{"compound": "Cu(111) (clean surface)", "system": "reaction RuO4 → RuO3* + O* at a full inhibitor layer of butanoic acid (bound by nPrCOOH → C4H7O2* + ½ H2; 6.1 per nm²), less one molecule per cell,, 1.48 nm² cell", "method": "r²SCAN+rVV10", "remark": "the inhibitors move aside, over an unknown barrier", "Bader atomic charge of the Cu atom taking part in the reaction, at the transition state [e]": 0.21, "Bader atomic charge of the Ru atom taking part in the reaction, at the transition state [e]": 1.55, "Bader atomic charge of the O atom taking part in the reaction, at the transition state [e]": -1.02}